DFT results

We ran harmonic transition-state theory on rev-vdW-DF2 on the reaction Ir(EtCp)(CO)2* → Ir(EtCp)(CO)* + CO* on Ir(111) precovered with 7.4 O per nm² (cell cross-section 1.61 nm^2) (remark: this method missed its lab check on clean surfaces' barriers; the saddle has no imaginary mode on a rigid slab; may be too fast, as any rise to the separated fragments isn't counted) and found that its base-10 logarithm of the forward reaction rate constant in s⁻¹ at 200 °C is 7.3, its base-10 logarithm of the forward reaction rate constant in s⁻¹ at 300 °C is 8.2, its base-10 logarithm of the forward reaction rate constant in s⁻¹ at 400 °C is 8.9 and its log₁₀ of the reaction probability per gas-surface collision at 300 °C, without blocking by the layer is 0.0.